Simulation summary

r²SCAN + spin-orbit coupling gives n-type conduction in 3C-silicon carbide a thermoelectric power at 900 K and a carrier density of 1e+18 cm⁻³ of -585 μV K⁻¹, a thermoelectric power at 900 K and a carrier density of 1e+19 cm⁻³ of -387 μV K⁻¹, a thermoelectric power at 900 K and a carrier density of 1e+20 cm⁻³ of -198 μV K⁻¹ and a thermoelectric power at 900 K and a carrier density of 1e+21 cm⁻³ of -62 μV K⁻¹.
r²SCAN + spin-orbit coupling predicts that holes in Ge7Si9 in P1 (remark: The undoped crystal's own electrons and holes change the coefficient by 10 μV/K or more up to 10¹⁹ per cm³ at 900 K, and the second set's often at heavier doping and lower temperature too. Those values hang on the gap, and on giving electrons and holes the same relaxation time. r2SCAN usually makes a gap too narrow. HSE06 gives these bands a gap of 1.00 eV) has a thermoelectric power at 900 K and a carrier density of 1e+18 cm⁻³ of 194 μV K⁻¹, a thermoelectric power at 900 K and a carrier density of 1e+19 cm⁻³ of 406 μV K⁻¹, a thermoelectric power at 900 K and a carrier density of 1e+20 cm⁻³ of 240 μV K⁻¹ and a thermoelectric power at 900 K and a carrier density of 1e+21 cm⁻³ of 80 μV K⁻¹.
r²SCAN + spin-orbit coupling predicts that holes in germanium monosulfide in P4/nmm (remark: The undoped crystal's own electrons and holes change the coefficient by 10 μV/K or more up to 10¹⁸ per cm³ at 900 K, and the second set's often at heavier doping and lower temperature too. Those values hang on the gap, and on giving electrons and holes the same relaxation time. r2SCAN usually makes a gap too narrow. HSE06 gives these bands a gap of 1.13 eV) has a thermoelectric power at 900 K and a carrier density of 1e+18 cm⁻³ of 430 μV K⁻¹, a thermoelectric power at 900 K and a carrier density of 1e+19 cm⁻³ of 442 μV K⁻¹, a thermoelectric power at 900 K and a carrier density of 1e+20 cm⁻³ of 263 μV K⁻¹ and a thermoelectric power at 900 K and a carrier density of 1e+21 cm⁻³ of 114 μV K⁻¹.
r²SCAN + spin-orbit coupling predicts that holes in stannite copper cadmium germanium sulfide (remark: The undoped crystal's own electrons and holes change the coefficient by 10 μV/K or more up to 10¹⁹ per cm³ at 900 K, and the second set's often at heavier doping and lower temperature too. Those values hang on the gap, and on giving electrons and holes the same relaxation time. r2SCAN usually makes a gap too narrow. HSE06 gives these bands a gap of 1.60 eV) has a thermoelectric power at 900 K and a carrier density of 1e+18 cm⁻³ of 61 μV K⁻¹, a thermoelectric power at 900 K and a carrier density of 1e+19 cm⁻³ of 547 μV K⁻¹, a thermoelectric power at 900 K and a carrier density of 1e+20 cm⁻³ of 374 μV K⁻¹ and a thermoelectric power at 900 K and a carrier density of 1e+21 cm⁻³ of 188 μV K⁻¹.
r²SCAN + spin-orbit coupling predicts that n-type conduction in Ba4YCuW2O12 in P4/mmm (remark: The undoped crystal's own electrons and holes change the coefficient by 10 μV/K or more up to 10¹⁹ per cm³ at 300 K, up to 10²⁰ at 600 K and up to 10²⁰ at 900 K, and the second set's often at heavier doping and lower temperature too. Those values hang on the gap, and on giving electrons and holes the same relaxation time. r2SCAN usually makes a gap too narrow. HSE06 gives these bands a gap of 1.37 eV) has a thermoelectric power at 900 K and a carrier density of 1e+18 cm⁻³ of -55 μV K⁻¹, a thermoelectric power at 900 K and a carrier density of 1e+19 cm⁻³ of -58 μV K⁻¹, a thermoelectric power at 900 K and a carrier density of 1e+20 cm⁻³ of -79 μV K⁻¹ and a thermoelectric power at 900 K and a carrier density of 1e+21 cm⁻³ of -56 μV K⁻¹.
HSE06 + spin-orbit coupling gives holes in Ti2GeO6 in Ibam (remark: The holes are so heavy that they may hop rather than move in bands, which the calculation assumes) a thermoelectric power at 900 K and a carrier density of 1e+18 cm⁻³ of 848 μV K⁻¹, a thermoelectric power at 900 K and a carrier density of 1e+19 cm⁻³ of 650 μV K⁻¹, a thermoelectric power at 900 K and a carrier density of 1e+20 cm⁻³ of 452 μV K⁻¹ and a thermoelectric power at 900 K and a carrier density of 1e+21 cm⁻³ of 255 μV K⁻¹.
HSE06 + spin-orbit coupling gives holes in BaSr3Ti4O12 in P4/mmm a thermoelectric power at 900 K and a carrier density of 1e+18 cm⁻³ of 841 μV K⁻¹, a thermoelectric power at 900 K and a carrier density of 1e+19 cm⁻³ of 642 μV K⁻¹, a thermoelectric power at 900 K and a carrier density of 1e+20 cm⁻³ of 444 μV K⁻¹ and a thermoelectric power at 900 K and a carrier density of 1e+21 cm⁻³ of 249 μV K⁻¹.
r²SCAN + spin-orbit coupling gives electrons in AgCd2GaTe4 in I-42m a thermoelectric power at 900 K and a carrier density of 1e+18 cm⁻³ of -340 μV K⁻¹, a thermoelectric power at 900 K and a carrier density of 1e+19 cm⁻³ of -171 μV K⁻¹ and a thermoelectric power at 900 K and a carrier density of 1e+20 cm⁻³ of -96 μV K⁻¹.